[HSE] 4H-SiC [P63mc], N interstitial defect paired with a H interstitial defect (N_{i}–H_{i}), 4H polytype, charge +1, spin 1/2, about Cs symmetry, nucleus: C with 4 Si at 1.85 to 1.91 Å, 3.73 Å from the atom with the most spin, mean of 2 alike: isotropic ¹³C hyperfine coupling a = 16.2 MHz, axial ¹³C hyperfine coupling b (A∥ = a + 2b) = 4.55 MHz, net spin on the atom (in its Voronoi cell) = 0.041 electrons, net s spin on the atom (in its PAW sphere) = 0.003 electrons, net p spin on the atom (in its PAW sphere) = 0.024 electrons